First-principles data

* Mg3CdTe4 (P-43m), substitutional Mn impurity at the Cd site, atomically ordered alloy: DD-RSH-CAM shortest Mn–Te bond length, q = 0 2.81 Å, Mn off-site displacement, q = 0 0.00 Å